formula; symmetry; case; functional; remark; result
Zr₂SSeTe₂; P3m1; (0001) biaxial strain, ε∥ = -3%, ε⊥ = 0; rMGGAC; -; DOS within ~0.2 eV of EF 0.175 states/eV per atom
NbRh2Cu; P4/mmm; -; DFT (PBEsol); -; "elastic stiffness coefficient c13 206.2 GPa; elastic stiffness coefficient c33 354.0 GPa; elastic stiffness coefficient c44 133.5 GPa; isotropically averaged Drude plasma energy 3.743 eV; bare in-plane plasma frequency ωp,ab 3.866 eV; c-axis Drude plasma frequency 3.484 eV"
Cd2ZnS3; Cmc21; -; r2SCAN+rVV10; doubtful: it includes the strain energy of another functional's geometry; E_form -0.89 eV per atom
Ba₂Au₂Ag₂SnGe₃; C2; -; r2SCAN meta-GGA; -; incompressibility 66 GPa
Cd4Hg2STe5; P3m1; -1% biaxial strain in the (0001) plane; r2SCAN meta-GGA; -; lowest zone-center optical phonon frequency (negative if imaginary) 14.08 cm⁻¹
Lu₂SbTe; R3m; -; rSCAN; -; E_form -1.23 eV per atom
NbMoNiAl; F-43m; -; DFT-LDA; -; "DOS within ~0.2 eV of EF 0.626 states/eV per atom; mean magnitude of the group velocity on the Fermi surface 2.538 10⁵ m/s"
VNbC₂; P-6m2; in the TaNbC₂ lattice; r2SCAN meta-GGA; -; "DOS within ~0.2 eV of EF 0.639 states/eV per atom; mean magnitude of the group velocity on the Fermi surface 4.071 10⁵ m/s; isotropically averaged Drude plasma energy 4.879 eV; bare in-plane plasma frequency ωp,ab 4.238 eV; c-axis Drude plasma frequency 5.957 eV; ρ × λ (directional average) 9.286 10⁻¹⁶ Ω m²"
Ag₂HgZrTe₄; I-42m; -; DFT (PBEsol); -; E_form -0.23 eV per atom
In2SSe2; Cc; -; r2SCAN meta-GGA; -; "density 4.773 g/cm³; mean NN distance 2.495 Å; unit-cell edge length a 12.27 Å; length of lattice vector b 7.079 Å; unit cell dimension c 7.872 Å; interaxial angle β in the conventional cell 121.3 deg"
Ti₂NbSi₂; P4/mbm; -; HSE06 hybrid DFT; -; lowest zone-center optical phonon frequency (negative if imaginary) 123.2 cm⁻¹
Ti2Rh2CoNi3; Fmmm; -; MACE-MPA-0 (machine-learned potential); -; incompressibility 202 GPa
Ti₄CuHg₃; I4/mmm; -; HSE06 hybrid DFT; -; E_form -0.11 eV per atom
Y4ZnSi3; P4/mmm; -; HISS; -; calculated bandgap energy 0.00 eV
TaNiCo₄; F-43m; -; r2SCAN+rVV10; -; E_form -0.05 eV per atom
CGe₂Si₅; Pmm2; -; GFN1-xTB (tight binding); -; cell volume per atom 19.2 Å³/atom
Zr₃Ti₂Ag; P4/mmm; -; r2SCAN meta-GGA; -; cell volume per atom 20.2 Å³/atom
HfVGe4; C2/m; -; DFT (PBEsol); -; ΘD (elastic) 407.3 K
NaBeAs; P-6m2; -; r2SCAN meta-GGA; without LO-TO splitting; highest-frequency Γ mode without LO–TO splitting 587 cm⁻¹
La₂O₂Te; P-3m1; -; MACE-MPA-0 (machine-learned potential); -; "elastic stiffness coefficient c44 45.74 GPa; VRH Poisson's ratio 0.278; polycrystalline longitudinal sound velocity 4.312 km s⁻¹; polycrystalline shear wave velocity 2.390 km s⁻¹; ΘD (elastic) 280.0 K"
NbAgCo₄; F-43m; -; PET-OMat-S (machine-learned potential); -; cell volume per atom 12.8 Å³/atom
Au₃Li; P4/mmm; -; vdW-DF-cx; -; E_form -0.24 eV per atom
MgSrPdAg; R3m; -; r2SCAN meta-GGA; -; calculated bandgap energy 0.00 eV
Hf2Sn; I4/mmm; on the lattice of Ti2Sn; DFT (PBEsol); without LO-TO splitting; highest-frequency Γ mode without LO–TO splitting 202 cm⁻¹
Hf₂Ti₂SSe₇; P3m1; -; rVV10; -; cell volume per atom 23.8 Å³/atom
TiAl₂; Cmcm; in the MoAl₂ lattice; r2SCAN meta-GGA; -; DOS within ~0.2 eV of EF 0.585 states/eV per atom
In₃GaAlN₅; R3m; -; PET-OMAD-S (machine-learned potential); -; E_form -0.34 eV per atom
MoTi₈; I4/mmm; -; DFT (PBEsol); -; E_form 0.04 eV per atom
CdGaAsS; R3m; -; DFT-LDA; without LO-TO splitting; highest-frequency Γ mode without LO–TO splitting 323 cm⁻¹
TaTi₃Si₄; Pmm2; -; r2SCAN meta-GGA; -; calculated bandgap energy 0.00 eV
TlSe-type InGaTe₂; -; +1% (110) biaxial strain; DFT (PBEsol); doubtful; lowest zone-center optical phonon frequency (negative if imaginary) -40.26 cm⁻¹
NaRhS₂; P-3m1; -; DFT (PBEsol); doubtful; static dielectric constant 13.9